Simulation summary

orthorhombic K4Cu4SeS3 (No. 44) | vdW-DF-cx (remark: doubtful: it includes the strain energy of another functional's geometry) | energy of mixing from KCuSe and KCuS in the P63/mmc structure: 4.613 meV/atom
orthorhombic K4Cu4Se3S (No. 44) | vdW-DF-cx (remark: doubtful: it includes the strain energy of another functional's geometry) | energy of mixing from KCuSe and KCuS in the P63/mmc structure: 4.392 meV/atom